Computed values

| Compound | Symmetry | Theory | Remark | Calculated band gap [eV] |
|---|---|---|---|---|
| WOS2 | Pmn21 | DFT-HSE06 | - | 1.49 |
| tetragonal Na₄SiO₄ | I4₁/a | DFT-r2SCAN | - | 3.24 |
| PrCo2Ga6 | P4/mmm | DFT-r2SCAN | 4f levels left out | 0.00 |
| tetragonal TlAcOF₂ | P4/nmm | DFT-HSE06 | - | 3.26 |